compound & symmetry & system & functional & remark & result \\
\hline
Ba₄ICl₇ & Pm & neutral interstitial hydrogen (Hᵢ), 24 atoms per supercell & DFT (LDA) & - & maximum host-atom displacement Δr_max 0.129 Å \\
V₃NaO₈ & P2₁/m & neutral native oxygen interstitial (Oᵢ), 48 atoms per supercell & PW91 & - & computed width of the largest electronic gap close to EF 1.343 eV; computed energy separation between the highest filled and lowest empty states 1.343 eV \\
ZnS & Cm & neutral zinc vacancy (VZn) (site 1 of 5), 30 atoms per supercell & DFT-PBE & - & average outward displacement of the defect's nearest neighbors -0.035 Å; maximum host-atom displacement Δr_max 0.077 Å \\
CuTi₂ & I4/mmm & hafnium-for-titanium substitution (HfTi), site fraction 1/18 & optB88-vdW & doubtful: it includes the strain energy of another functional's geometry & energy of substitution 0.07 eV \\